Computed values

N2H4* → NH2NH* + H* on Mo(321) precovered with 3.0 (CH3)3CN/nm², in-plane cell area 1.67 nm² | rev-vdW-DF2 (remark: the layer has a lower arrangement that the search missed; the search may have missed a lower arrangement of the layer) | r(N···H) of the scissile bond in the transition structure: 1.44 angstrom | magnitude of the imaginary vibrational wavenumber at the saddle point, slab kept rigid: 1324 cm^-1 | total net Bader charge of the adsorbed species in the TS geometry: -0.37 e | zero-point energy correction to the forward activation energy: -0.24 eV